Formula, System, Functional, Remark, Smallest-magnitude principal value of the ¹⁴N hyperfine tensor [MHz], Principal component of A(¹⁴N) with the second-largest magnitude [MHz], Largest-magnitude principal value of the ¹⁴N hyperfine tensor [MHz], Core contribution to A_iso(¹⁴N) [MHz]
β-silicon nitride, "substitutional P on the N site, charge +1, spin 1/2, on the N site with 3 Si at a mean 1.73 Å, about C3h symmetry, nucleus: N with 3 Si at 1.71 to 1.74 Å, 2.99 Å from the atom with the most spin, mean of 6 alike", HSE06, this charge is never the stable one, 0.74, 0.78, 2.94, -0.55
hexagonal gallium nitride, "gallium–nitrogen divacancy (V_Ga–V_N), charge +3, spin 3/2, about Cs symmetry, nucleus: N with 3 Ga at 1.93 to 1.94 Å, with the most spin, mean of 3 alike", HSE06, a state with opposed spins is lower; the ground state is unsure, -1.85, -1.94, 37.1, -13.2